DFT results

CsMo3O8 (P-3m1, No. 164) by r²SCAN+U → total magnetic moment per atom 0.00 Bohr magnetons per atom
PS2 (P-3m1, No. 164) by optB86b-vdW → total magnetic moment per atom 0.00 Bohr magnetons per atom
GdAuO3 (Pnma, No. 62) by DFT (r2SCAN) → total magnetic moment per atom 0.00 Bohr magnetons per atom
Mg7Si2Bi2 (Fd-3m) by DFT (r2SCAN) → total magnetic moment per atom 0.00 Bohr magnetons per atom